HfZrN₂ in Amm2
functional: DFT (PBE)
electronic DOS in a window of about ±0.4 eV centered on the Fermi energy: 0.252 states/eV per atom

Y₃Sc₂InSb₆ in P3m1
functional: r2SCAN+SOC
electronic DOS in a window of about ±0.4 eV centered on the Fermi energy: 0.280 states/eV per atom

TiV₃O₈ in P2/m, -2.25% biaxial strain parallel to (001)
functional: SCAN
electronic DOS in a window of about ±0.4 eV centered on the Fermi energy: 0.359 states/eV per atom
spin polarization near EF: 98.68 %
maximum atom-resolved spin moment: 1.231 μ_B

CaCuO₂ in Cmme, with the lattice vectors of CaAgO₂
functional: DFT (PBEsol)
electronic DOS in a window of about ±0.4 eV centered on the Fermi energy: 0.300 states/eV per atom

La₅AgPb₃ in P6₃/mcm, +2.4% biaxial strain parallel to (101̄0), zero out-of-plane strain
functional: DFT (PBE)
remark: doubtful
electronic DOS in a window of about ±0.4 eV centered on the Fermi energy: 1.026 states/eV per atom

TaNbW2S8 in Pmm2
functional: PBE+D3(BJ)
electronic DOS in a window of about ±0.4 eV centered on the Fermi energy: 0.415 states/eV per atom

WMoN₂ in P3̄m1
functional: DFT (r2SCAN)
remark: doubtful: the cells may differ in a second way, such as a distortion that only some of them made, so their differences needn't come from the stated change
electronic DOS in a window of about ±0.4 eV centered on the Fermi energy: 0.429 states/eV per atom

EuSrO₂ in Pm
functional: DFT (PBE)
electronic DOS in a window of about ±0.4 eV centered on the Fermi energy: 0.532 states/eV per atom
spin polarization near EF: 81.77 %
maximum atom-resolved spin moment: 6.592 μ_B
energy per atom referenced to the P2/m atomic arrangement: -3.035 meV per atom